{"formula": "monoclinic HfO₂ (P21/c) in which lanthanum takes 6.25% of the metal sites by successively filling neighboring metal planes normal to the polar phase's c axis and is compensated by vacancies at 1.56% of the oxygen positions", "case": "Hf₃₀La₂O₆₃ cell at its equilibrium lattice parameters", "xc": "HSE06", "εr^S (static, mean)": 17.8, "minimum principal static dielectric constant (clamped, constant strain)": 15.2, "middle principal static relative permittivity at fixed strain": 18.1, "highest principal static relative permittivity at constant strain": 20.1}